{"formula": "a-Si3N4 with 4.3 NH2/nm² and 4.3 NH/nm²", "case": "reaction [C2H3O2]* + TiCl4 → Cl* + [C2H3O2]TiCl3 at a full inhibitor layer of acetic acid (bound by AcOH + NH2* → C2H3O2* + NH3; 4.3 per nm²), 1.16 nm² cell, gas at 10 Pa", "xc": "transition-state theory on HSE06-D3(BJ)//r2SCAN+rVV10", "remark": "not checked against measurements; its edge-sharing tetrahedra may be unusually reactive; one patch of a glass that a learned potential made; the slab has a lower form; with estimated vibrations", "log₁₀ of the net reaction rate per surface site (s⁻¹) at 150 °C, side reactions ignored": -8.2, "log₁₀ of the net reaction rate per surface site (s⁻¹) at 250 °C, side reactions ignored": -6.2, "log₁₀ of the net reaction rate per surface site (s⁻¹) at 350 °C, side reactions ignored": -5.2}
{"formula": "methylated amorphous SiO2 (a model of SiOCH), with 2.8 Si-CH3 and 1.4 OH per nm², carrying the product of Ru(chd)(CO)3 → Ru(chd)(CO)2* + CO", "case": "reaction Ru(chd)(CO)2* + H2 → Ru(chd)(CO)2(H2) (which leaves the surface), 1.45 nm² cell, gas at 10 Pa", "xc": "transition-state theory on rev-vdW-DF2//r2SCAN+rVV10", "remark": "not checked against measurements; one patch of a glass that a learned potential made; the slab may have a lower form", "log₁₀ of the net reaction rate per surface site (s⁻¹) at 150 °C, side reactions ignored": 1.2, "log₁₀ of the net reaction rate per surface site (s⁻¹) at 250 °C, side reactions ignored": 1.9, "log₁₀ of the net reaction rate per surface site (s⁻¹) at 350 °C, side reactions ignored": 2.4, "log₁₀ of the net reaction rate per surface site (s⁻¹) at 450 °C, side reactions ignored": 2.7}
{"formula": "clean TiN(100) surface", "case": "reaction [C4H9S]* + Ru(PhEt)(Et-chd) → [C4H9S]Ru(PhEt)* + Et-chd (Ru(PhEt)(Et-chd) = (1-ethyl-1,4-cyclohexadiene)(ethylbenzene)ruthenium) at a full inhibitor layer of butanethiol (bound by BuSH → C4H9S* + ½ H2; 5.6 per nm²), less one molecule per cell,, 1.78 nm² cell, gas at 10 Pa", "xc": "transition-state theory on rev-vdW-DF2//r2SCAN+rVV10", "remark": "not checked against measurements; from a constrained structure, not a true saddle; its electronic state is in doubt; the final products' energy is unknown; the reference layer relaxed to a lower form; with estimated vibrations", "log₁₀ of the net reaction rate per surface site (s⁻¹) at 150 °C, side reactions ignored": -50.3, "log₁₀ of the net reaction rate per surface site (s⁻¹) at 250 °C, side reactions ignored": -41.0, "log₁₀ of the net reaction rate per surface site (s⁻¹) at 350 °C, side reactions ignored": -34.6}
{"formula": "amorphous Al2O3 (7.2 OH per nm²) with Ru(tmm)(CO)3 chemisorbed as O-Ru(CO)3(tmm·H)* via H transfer from O-H* to the tmm ligand", "case": "reaction Ru(CO)3(tmm·H)* + H2 → RuH(CO)3* + tmm·H2, 1.11 nm² cell, gas at 10 Pa", "xc": "transition-state theory on ωB97M-V//r2SCAN+rVV10", "remark": "not checked against measurements; one patch of a glass that a learned potential made; the precursor's own reaction is doubtful; the slab has a lower form", "log₁₀ of the net reaction rate per surface site (s⁻¹) at 150 °C, side reactions ignored": -15.0, "log₁₀ of the net reaction rate per surface site (s⁻¹) at 250 °C, side reactions ignored": -11.5, "log₁₀ of the net reaction rate per surface site (s⁻¹) at 350 °C, side reactions ignored": -9.1, "log₁₀ of the net reaction rate per surface site (s⁻¹) at 450 °C, side reactions ignored": -7.4}
{"formula": "clean W(110) surface", "case": "reaction [C2H5O]* + Ru(tmm)(CO)3 → [C2H5O]Ru(tmm)(CO)2* + CO (Ru(tmm)(CO)3 = tricarbonyl(trimethylenemethane)ruthenium) at a full inhibitor layer of ethanol (bound by EtOH → C2H5O* + ½ H2; 6.7 per nm²), 1.48 nm² cell, gas at 10 Pa", "xc": "transition-state theory on rev-vdW-DF2//r2SCAN+rVV10", "remark": "not checked against measurements; from a constrained structure, not a true saddle; the final products' energy is unknown; with estimated vibrations", "log₁₀ of the net reaction rate per surface site (s⁻¹) at 150 °C, side reactions ignored": -63.9, "log₁₀ of the net reaction rate per surface site (s⁻¹) at 250 °C, side reactions ignored": -52.5, "log₁₀ of the net reaction rate per surface site (s⁻¹) at 350 °C, side reactions ignored": -44.6}
{"formula": "a-HfO2 (6.7 OH/nm²)", "case": "reaction HCOOH → O2CH* + H* (by O-H scission), 1.19 nm² cell, gas at 10 Pa", "xc": "transition-state theory on optB88-vdW//r2SCAN+rVV10", "remark": "r2SCAN+rVV10 missed its lab check on sticking probabilities; one patch of a glass that a learned potential made; other bonds change too; the product can fall back, so it assumes a further step that takes 1 s; the saddle may be that of another motion; with estimated vibrations", "log₁₀ of the net reaction rate per surface site (s⁻¹) at 150 °C, side reactions ignored": 2.3, "log₁₀ of the net reaction rate per surface site (s⁻¹) at 250 °C, side reactions ignored": -0.1, "log₁₀ of the net reaction rate per surface site (s⁻¹) at 350 °C, side reactions ignored": -2.3, "log₁₀ of the net reaction rate per surface site (s⁻¹) at 450 °C, side reactions ignored": -3.8}
{"formula": "bare Ru(0001)", "case": "reaction AlMe2(OiPr) → AlMe(OiPr)* + Me* (AlMe2(OiPr) = isopropoxodimethylaluminium) at a full inhibitor layer of (dimethylamino)trimethylsilane (bound by SiMe3(NMe2) → SiC5H14N* + ½ H2; 1.9 per nm²), less one molecule per cell,, 1.57 nm² cell, gas at 10 Pa", "xc": "transition-state theory on optB88-vdW//r2SCAN+rVV10", "remark": "not checked against measurements; an unconfirmed saddle; with estimated vibrations", "log₁₀ of the net reaction rate per surface site (s⁻¹) at 150 °C, side reactions ignored": 4.3, "log₁₀ of the net reaction rate per surface site (s⁻¹) at 250 °C, side reactions ignored": 3.9, "log₁₀ of the net reaction rate per surface site (s⁻¹) at 350 °C, side reactions ignored": 3.4}